Calculated properties

Within r2SCAN+rVV10, monoclinic AsOF (Cc) is found to have a highest phonon frequency of 842 cm-1, a highest longitudinal phonon frequency at gamma of 842 cm-1, a mean phonon frequency of 318 cm-1, a Debye temperature of the mean phonon frequency of 610 K, a widest phonon gap of 105 cm-1 and a zero point energy of 59.1 meV/atom.

Within r2SCAN, cubic Sc6Co16Si7 (Fm-3m) is found to have a highest phonon frequency of 442 cm-1, a mean phonon frequency of 239 cm-1, a Debye temperature of the mean phonon frequency of 459 K, a widest phonon gap of 30 cm-1, a zero point energy of 44.5 meV/atom and an isochoric specific heat at 298 K of 0.456 J/(g K).

orthorhombic LaBiRu2O7 (Imma) was studied in r2SCAN (remark: has imaginary modes; may be too low, without LO-TO splitting), where its highest phonon frequency equals 641 cm-1.

Within r2SCAN+U, tetragonal NiIrSbO6 (P4_2nm) is found to have a highest phonon frequency of 784 cm-1, a mean phonon frequency of 402 cm-1, a Debye temperature of the mean phonon frequency of 771 K, a widest phonon gap of 97 cm-1, a zero point energy of 74.8 meV/atom and an isochoric specific heat at 298 K of 0.346 J/(g K).

Within r2SCAN+U, trigonal CoTiTeO6 (P-31c) is found to have a highest phonon frequency of 721 cm-1, a mean phonon frequency of 394 cm-1, a Debye temperature of the mean phonon frequency of 756 K, a widest phonon gap of 19 cm-1, a zero point energy of 73.3 meV/atom and an isochoric specific heat at 298 K of 0.495 J/(g K).

GdBiO4 (P21/c) was studied in r2SCAN, where its highest phonon frequency equals 663 cm-1, its highest longitudinal phonon frequency at gamma equals 663 cm-1, its mean phonon frequency equals 312 cm-1, its Debye temperature of the mean phonon frequency equals 599 K, its widest phonon gap equals 0 cm-1 and its zero point energy equals 58.0 meV/atom.

Within r2SCAN+U, tetragonal YFeO4 (I4_1/amd) is found to have a highest phonon frequency of 863 cm-1, a highest longitudinal phonon frequency at gamma of 802 cm-1, a mean phonon frequency of 352 cm-1, a Debye temperature of the mean phonon frequency of 674 K, a widest phonon gap of 93 cm-1 and a zero point energy of 65.4 meV/atom.

Within r2SCAN+rVV10, SrMgSe2 (R-3m) is found to have a highest phonon frequency of 292 cm-1, a highest longitudinal phonon frequency at gamma of 292 cm-1, a mean phonon frequency of 141 cm-1, a Debye temperature of the mean phonon frequency of 271 K, a widest phonon gap of 0 cm-1 and a zero point energy of 26.3 meV/atom.